Compound & Space group & System & Theory & Remark & Adsorption energy ΔE_ads of CO dissociated into neighboring fragments, calculated with r2SCAN [eV] \\
\hline
monoclinic Ga3Hf2Ni & Cm, No. 8 & (20-1) face & r2SCAN meta-GGA & on the first side of (20−1), C next to Ga, Hf and Ni, O to Ga and Hf & -3.53 \\
Hf2NiAl3 & R-3m & (10-11) surface & r2SCAN meta-GGA & on the Hf side of (10−11), next to Al and Hf & -3.25 \\